formula; symmetry; system; functional; remark; highest optical phonon frequency at Γ [cm-1]
MgAg2GeSe4; I-4; +1.6% uniaxial strain along [100], other dimensions held; PBEsol; without LO-TO splitting; 269
Ag2ZnSiS3Se; Cm; -; MACE-MPA-0 (machine-learned potential); without LO-TO splitting; 454
CsCl-type ruthenium monosilicide; Pm3̄m; -; LDA; without LO-TO splitting; 243
Co2FeAl; Fm-3m; -0.75% uniaxial strain along [111]; SevenNet-0 (machine-learned potential); without LO-TO splitting; 320
TiCr₅Ga₂; P4̄m2; -; HSE06; without LO-TO splitting; 372
Al4PAs2Sb; I-42m; +3% uniaxial strain along [100], other dimensions held; GFN1-xTB (tight binding); without LO-TO splitting; 390
Co₄Ni; Immm; +2.4% biaxial strain in the (100) plane, other dimensions held; r2SCAN; without LO-TO splitting; 230
CoNiAl₂; P4/mmm; on the lattice of CoNiZn2; PBEsol; without LO-TO splitting; 328